DFT results

At the HSE06 on r2SCAN geometries level, a Zn atom (bonded to 4 O; 3.24 Å from the defect) at an O vacancy holding one H (charge -1; as H on metal; the missing O was bonded to 1 Ga and 2 Zn; nearest metals Zn at 1.8 Å, Zn at 2.5 Å, Ga at 2.7 Å, Zn at 3.4 Å and Ga at 3.8 Å) in amorphous InGaZnO4 of low density (5.53 g/cm³) (remark: such values missed their lab check; a learned potential made the glass; metals trap two of the electrons, and in HSE06 such forms are almost never as stable as charge +1) shows a quadrupole coupling C_Q of ⁶⁷Zn of 33.1 MHz.